First-principles data

## bimolecular oxidative-addition reaction between Co(CO)<sub>2</sub>(NO)(g) and CH<sub>4</sub>(g) producing CoH(CH<sub>3</sub>)(CO)<sub>2</sub>(NO)(g)
PBE0-D3(BJ)//ωB97X-D3(BJ) results
remark: the same calculation in ωB97M-V missed its lab check on activation energies; spin-contaminated
singlet TS enthalpy relative to isolated reactants (T = 298 K): 122.7 kJ/mol

## the gas-phase reaction Ru(chd)(CO)2 + Si(OH)(OSiH3)3 → RuH(OSi(OSiH3)3)(chd)(CO)2, second reactant: a molecular model of a lone silanol; surface modeled: silica; chd: 1,3-cyclohexadiene
r2SCAN-D4//ωB97X-D3(BJ) results
remark: not checked against measurements; part of the path wasn't followed, so the barrier may be higher
singlet TS enthalpy relative to isolated reactants (T = 298 K): 52.0 kJ/mol

## gas-phase reaction HfCl4 + Si(OH)(CH3)(OSiH3)2 → Hf(OSi(CH3)(OSiH3)2)Cl3 + HCl, second reactant: a molecular model of a silanol beside a methyl; surface modeled: a low-k organosilicate
PW6B95-D3(BJ)//ωB97X-D3(BJ) results
remark: not checked against measurements; the saddle lies below the separated products; another of the model's groups binds in the highest saddle, which may lie too low
singlet TS enthalpy relative to isolated reactants (T = 298 K): -33.2 kJ/mol

## gas-phase reaction MoEt6 + H2O → MoEt5(OH) + C2H6
CCSD(T)//PBE0-D3(BJ) results
remark: not checked against measurements; the barrier from the reactants' complex may be much higher
ΔH‡ (298 K), one step, relative to separated reactants: 72.6 kJ/mol

## gas-phase reaction SiF2(CH3)2 → SiF2CH2 + CH4
PBE0-D3(BJ) results
remark: the same calculation in ωB97M-V missed its lab check on main-group barriers
activation enthalpy ΔH‡ at 298 K, one step: 373.5 kJ/mol
ΔS‡(298 K, 1 bar), single step: 7 J/(mol K)

## gas-phase reaction HfCpCl3 + Si(OCH3)(OSiH3)3 → Hf(CH3O)CpCl2 + SiCl(OSiH3)3, second reactant: a molecular model of a methoxy group; surface modeled: silica
ωB97M-V//ωB97X-D3(BJ) results
remark: not checked against measurements; the saddle lies below the separated products; another of the model's groups binds in the highest saddle, which may lie too low
singlet TS enthalpy relative to isolated reactants (T = 298 K): 23.2 kJ/mol

## protolytic elimination of H<sub>2</sub> from SiH(CH<sub>3</sub>)<sub>3</sub> + HCl to form SiCl(CH<sub>3</sub>)<sub>3</sub> in the gas phase
CCSD(T)//ωB97X-D3(BJ) results
remark: the same calculation in ωB97M-V missed its lab check on activation energies
singlet TS enthalpy relative to isolated reactants (T = 298 K): 135.3 kJ/mol

## the gas-phase reaction GaMe2(OiPr) → GaMe2(OH) + propene
ωB97M-V//PBE0-D3(BJ) results
remark: not checked against measurements
ΔH‡_298K for a single step: 259.0 kJ/mol
ΔG‡ (298 K, 1 bar), one step: 257 kJ/mol
ΔG‡ (500 K, 1 bar), one step: 256 kJ/mol
ΔG‡ (700 K, 1 bar), one step: 254 kJ/mol

## gas-phase reaction La(NEtMe)3 → LaH(NEtMe)2 + MeN=CHMe
ωB97M-V//PBE0-D3(BJ) results
remark: not checked against measurements; the saddle lies below the separated products
ΔH‡_298K for a single step: 85.7 kJ/mol
ΔG‡ (298 K, 1 bar), one step: 87 kJ/mol
ΔG‡ (500 K, 1 bar), one step: 88 kJ/mol
ΔG‡ (700 K, 1 bar), one step: 88 kJ/mol

## gas-phase abstraction Si(CH3)3(N(CH3)2) + H → Si(CH2)(CH3)2(N(CH3)2) + H2
PBE0-D3(BJ)//ωB97X-D3(BJ) results
remark: the same calculation in ωB97M-V missed its lab check on activation energies
enthalpy of activation at 298 K (doublet pathway, from separated reactants): 22.0 kJ/mol

## gas-phase reaction Al(CH3CH(CH2)CH3)2I → AlH(CH3CH(CH2)CH3)I + CH3C(CH2)CH3
rev-vdW-DF2//PBE0-D3(BJ) results
remark: the same calculation in ωB97M-V missed its lab check on main-group barriers; the saddle lies below the separated products
activation enthalpy ΔH‡ at 298 K, one step: 87.5 kJ/mol

## gas-phase reaction Zr(OiPr)4 + H2O → Zr(OH)(OiPr)3 + iPrOH
ωB97M-V//PBE0-D3(BJ) results
remark: not checked against measurements; the saddle lies below the separated products; the reactants first form a complex; the barrier from the reactants' complex may be much higher
ΔH‡ (298 K), one step, relative to separated reactants: -14.9 kJ/mol
one-step Gibbs free energy barrier at 298 K and 1 bar relative to the separated reactants: 43 kJ/mol
one-step Gibbs free energy barrier at 500 K and 1 bar relative to the separated reactants: 83 kJ/mol
one-step Gibbs free energy barrier at 700 K and 1 bar relative to the separated reactants: 122 kJ/mol